DFT (r2SCAN) predicts that Sr3CaGa2 [Immm] has a maximum ρλ over the transport axes of 242 ×10⁻¹⁶ Ω m² and a degree of spin polarization of the current of 24 %.

DFT (r2SCAN) predicts that Nb6CrRh [I4/mmm] has a maximum ρλ over the transport axes of 17.0 ×10⁻¹⁶ Ω m².

DFT (r2SCAN) gives Ti2MnFe3 [P63/mmc] a maximum ρλ over the transport axes of 24.5 ×10⁻¹⁶ Ω m² and a degree of spin polarization of the current of -9 %.

DFT (r2SCAN) gives Y2Fe2Ga2C [C2/m] a maximum ρλ over the transport axes of 57.7 ×10⁻¹⁶ Ω m².

DFT (r2SCAN) predicts that YCoZn2 [Cmcm] has a maximum ρλ over the transport axes of 33.0 ×10⁻¹⁶ Ω m².

DFT (r2SCAN) gives Co2IrGa3 [P4/mmm] a maximum ρλ over the transport axes of 33.2 ×10⁻¹⁶ Ω m².

DFT (r2SCAN) gives Zn11InGa [C2/m] a maximum ρλ over the transport axes of 12.8 ×10⁻¹⁶ Ω m².

DFT (r2SCAN) predicts that RhSi [P21/c] has a maximum ρλ over the transport axes of 129 ×10⁻¹⁶ Ω m².

DFT (r2SCAN) predicts that Sc3Ni4As4 [Pm] has a maximum ρλ over the transport axes of 37.2 ×10⁻¹⁶ Ω m².

DFT (r2SCAN) gives Mg3Pt2 [P-3m1] a maximum ρλ over the transport axes of 13.3 ×10⁻¹⁶ Ω m².

DFT (r2SCAN) gives La3MgSn12 [P4/mmm] a maximum ρλ over the transport axes of 13.8 ×10⁻¹⁶ Ω m².

DFT (r2SCAN) gives La2Pd2Al [P4/mbm] a maximum ρλ over the transport axes of 19.5 ×10⁻¹⁶ Ω m².